Computed values

In4Ga3As7 (space group R3m, #160), R3m order with 14% unlike pairs / WC (remark: doubtful: it includes the strain energy of another functional's geometry) / energy relative to the R3m order with 29% unlike pairs: -0.302 meV/atom